Computed values

O-precovered Ru(0001) (0.25 ML, hcp sites, 2×2), surface Ru atom (bonded to 9 Ru, and to N of the adsorbate; 1.1 Å below the adsorbate-free surface's top heavy atom) beside the adsorbed product of the step Ti(NMe2)4 → Ti(NMe2)3* + NMe2*, coverage 0.99 per nm²; RPBE ΔSCF on r²SCAN+rVV10 geometries (remark: its lab check passed, but had no case like this; the product may have lower forms); ruthenium 3d5/2 electron binding energy below the Fermi level after calibration against a single experimental peak 279.99 eV; Ru 3d5/2 binding energy shift relative to the substrate peak 0.00 eV
bare RuAl(110) surface, surface Ru atom (bonded to 6 Al and 4 Ru, and to N of the adsorbate; 0.2 Å above the adsorbate-free surface's top heavy atom) beside intact adsorbed MeNH2, coverage 1.00 per nm²; PBEsol ΔSCF on r²SCAN+rVV10 geometries (remark: its lab check passed, but had no case like this; its calibration, in a metal, may not carry over); ruthenium 3d5/2 electron binding energy below the Fermi level after calibration against a single experimental peak 278.92 eV